Calculated properties

α-quartz SiO2(0001) with 9.7 geminal silanols per nm², etch step (*O)SiF3 + H(g) → *O• + SiHF3(g) (H• breaking the last Si-O back bond, from the Si side; once the site has reacted with 1 HF), 1.44 nm² cell | HSE06-D3(BJ)//r2SCAN+rVV10 | lowest unoccupied eigenvalue of the reacted slab, referenced to the vacuum level, with no gas-phase products present -5.89 eV